Simulation summary

Formula	Space group	Functional	Result
ZrAuIn	P63mc	r2SCAN	shortest Au–In bond length 2.73 Å; shortest Zr–Au bond length 2.89 Å
Ag2CO3	P31c	r2SCAN	shortest C–O bond length 1.28 Å; shortest Ag–O bond length 2.14 Å
C18H11IN2O	P-1	r2SCAN+rVV10	shortest C–H bond length 1.08 Å; shortest C–O bond length 1.24 Å; shortest C–N bond length 1.32 Å; first-neighbor distance r(C–C) 1.37 Å; shortest C–I bond length 2.07 Å
La2BiTe	I41/amd	r2SCAN+rVV10	shortest La–Bi bond length 3.26 Å; shortest La–Te bond length 3.27 Å
Au3VTe4	P-43m	r2SCAN+rVV10	shortest V–Te bond length 2.66 Å; shortest Au–Te bond length 2.67 Å
TiPdZnIn	F-43m	r2SCAN	shortest Pd–In bond length 2.77 Å; shortest Ti–Pd bond length 2.77 Å; shortest Ti–Zn bond length 2.77 Å
La3Sb2Te	Immm	r2SCAN+rVV10	shortest La–Sb bond length 3.22 Å; shortest La–Te bond length 3.25 Å
KY(SO4)2	P-3	r2SCAN	shortest S–O bond length 1.44 Å; shortest Y–O bond length 2.24 Å; shortest K–O bond length 3.07 Å
La6GeP2Se3	C2/m	r2SCAN+rVV10	shortest La–P bond length 2.97 Å; shortest La–Ge bond length 3.01 Å; shortest La–Se bond length 3.09 Å
La2Au3Al4Ge	P-4m2	r2SCAN	shortest Au–Al bond length 2.50 Å; shortest Al–Ge bond length 2.62 Å; shortest La–Al bond length 3.37 Å
SrCaPdAu	Amm2	r2SCAN	shortest Pd–Au bond length 2.82 Å; shortest Ca–Au bond length 3.13 Å; shortest Sr–Pd bond length 3.13 Å
C4H6O4	P21/c	r2SCAN+rVV10	shortest H–O bond length 1.01 Å; shortest C–H bond length 1.09 Å; shortest C–O bond length 1.23 Å